First-principles data

Compound, Case, Theory, Remark, Δr_max(Mg) from the ideal site [Å], Δr_max(O) from the ideal site [Å]
rock-salt MgO with 4 Be for Mg in 16 formula units, "one quasi-random cell, (001) film clamped to the lattice of NbN, space group P1", r²SCAN+rVV10, not checked against measurements; the rock-salt cell is far from its ideal form, 0.58, 0.94